Calculated properties

Compound & Case & Functional & Remark & Mean length of the O-Si bonds to the surface [Å] & Mean Bader charge of a molecule's largest adsorbed fragment [e] & Change in the cell's dipole moment from the uninhibited surface (positive if its positive end points outward) [e Å] \\
\hline
methyl-terminated amorphous SiO2 with residual OH (2.8 Si-CH3 and 1.4 OH per nm²), a model of SiOCH & full inhibitor layer of hexafluoroacetylacetone (enol) (bound by Hhfac + OH* → C5HO2F6* + H2O), 1.45 nm² cell, 0.7 molecules per nm² & r2SCAN+rVV10 & another form might fill its gaps; one patch of a glass that a learned potential made; the slab may have a lower form; this layer may not form & 1.65 & -0.88 & -0.20 \\